Calculated properties

optB86b-vdW run on CoNi3 in No. 139 finished: density of states within about 0.2 eV of the Fermi level = 1.308 states/eV per atom, mean Fermi velocity = 2.517 10⁵ m/s, spin polarisation near the Fermi level = -74.97 %, largest spin moment on one atom = 1.684 μB [expt.: CoNi3 (Fm-3m): ordered moment = 1.9 μB (for Co, neutron diffraction)]